Computed values

DFT (r2SCAN) predicts that arsenic-site boron (B_As) in ordered AlSb0.125As0.875 [#216] (alloy with ordered site occupancy, 4b crystallographic site with 4 adjacent aluminum atoms, 2.48 Å away on average) has a Bader charge on B for defect charge state q = -2 of -2.97 e.
r²SCAN+rVV10 predicts that molybdenum-site boron (B_Mo) in 2H-MoTe2 [#194] has a Bader charge on B for defect charge state q = +1 of -0.04 e and a Bader charge on B for defect charge state q = -2 of -0.04 e.
DFT (r2SCAN) gives selenium-site boron (B_Se) in ordered ZnSe0.25S0.75 [#215] (alloy with an ordered atomic arrangement) a Bader charge on B for defect charge state q = +5 of 1.75 e, a Bader charge on B for defect charge state q = +3 of 0.93 e, a Bader charge on B for defect charge state q = 0 of -0.44 e and a Bader charge on B for defect charge state q = -2 of -0.70 e.
DFT (r2SCAN) gives silicon-site boron (B_Si) in zircon-type ZrSiO4 a Bader charge on B for defect charge state q = +1 of 2.44 e and a Bader charge on B for defect charge state q = -1 of 2.43 e.